Computed values

Crystal & Symmetry & Theory & Remark & Heat of formation [eV per atom] & experimental value \\
\hline
rhombohedral CaGe2Br6 & #166 & SOGGA & doubtful: it includes the strain energy of another functional's geometry & -1.2 & - \\
cubic GaAuYMg & #216 & HSE06 hybrid DFT & - & -0.7 & - \\
TaP2 & P6/mmm & DFT-LDA & - & 0.1 & - \\
rhombohedral Al6GaP2As5 & #160 & DFT (PBEsol) & - & -0.5 & - \\
trigonal Mo3SSe3Te2 & #156 & r2SCAN+rVV10 & - & -0.4 & - \\
orthorhombic ordered Sr0.5Ca0.5AgZnSi2 & #21 & MACE-MPA-0 (machine-learned potential) & - & -0.3 & - \\
chalcopyrite-ordered GaAs0.5Sb0.5 & - & PET-OMat-S (machine-learned potential) & - & -0.2 & - \\
Rb3KI8 & Cm & rev-vdW-DF2 & doubtful: it includes the strain energy of another functional's geometry & -1.3 & - \\
hexagonal SnAuZr4C2 & #187 & DFT (PBEsol) & - & -0.8 & - \\
cubic NbInO4 & #216 & DFT (PBEsol) & - & -2.1 & - \\
hexagonal HfN & #194 & DFT-LDA & - & -2.1 & HfN (B1, Fm-3m): formation enthalpy = -88.2 kcal/mol (298 K) \\
tetragonal Ca6LaSr3Ba2 & #107 & PET-OMat-S (machine-learned potential) & - & 0.1 & - \\
orthorhombic CuAuSr2 & #38 & PET-MAD-S 1.6 (machine-learned potential) & - & -0.4 & - \\
tetragonal Ni4AuPdRh2Ge4 & #107 & HSE06 hybrid DFT & - & -0.5 & - \\
rhombohedral PdHf2Te3Se3 & #146 & rVV10 & - & -0.7 & - \\
rhombohedral Sn2CdPb2S5 & #166 & vdW-DF3-opt1 & doubtful: it includes the strain energy of another functional's geometry & -0.6 & - \\